Simulation summary

tetragonal TeSe<sub>3</sub> (#123), [001] axis strained uniaxially by +0.8% | r2SCAN (remark: without LO-TO splitting) | top optical phonon: 162 cm-1
orthorhombic VWGe<sub>2</sub>Si<sub>2</sub> (#38) | PET-OMat-S (machine-learned potential) (remark: without LO-TO splitting) | top optical phonon: 334 cm-1
C15 ZrZn2 (Fd-3m), at 2.5 GPa | optB88-vdW (remark: without LO-TO splitting) | top optical phonon: 355 cm-1
trigonal CdMgTe<sub>2</sub> (#156), (0001) in-plane biaxial strain of +1.6%, no out-of-plane cell relaxation | PBEsol (remark: without LO-TO splitting) | top optical phonon: 234 cm-1